crystal  symmetry  method  magnetic moment [μB per atom]
BaCu$_4$TiO$_{17}$P$_4$  P4/nmm  r²SCAN+U  0.00
PtRh$_2$Fe$_3$  P4/mmm  r²SCAN  0.00
Ga$_2$CrHf  Pnma  r²SCAN  0.00
MnH2CPO6  C2/m  r²SCAN+U  0.00
SrNF  C2/m  r²SCAN  0.00
Re$_2$Ra$_3$O$_9$  R$\bar{3}$m  r²SCAN  0.14
Fe2Pd3Pt3  Pmmm  r²SCAN  1.17
ZnZr$_2$Sc  P4mm  r²SCAN  0.13
Zr$_2$MgSc$_2$  P$\bar{3}$m1  r²SCAN  0.00
AlMn$_3$  Pmmm  r²SCAN  0.00
Ti2VPd9  P4/mmm  r²SCAN  0.00
Pt$_3$NiFe$_4$  C2/m  r²SCAN  1.79